- niobium (No. 229), Nb-site Sc impurity at the edge dislocation (b = 1/2⟨111⟩), dislocation with b = 1/2⟨111⟩ lying along ⟨112⟩ in the (110) slip plane, defect–image distance 8.0 Å along the line: DFT (PBEsol) nearest-neighbor distance of Sc in the bulk 2.90 Å, Löwdin atomic charge on Sc (bulk) 0.33 e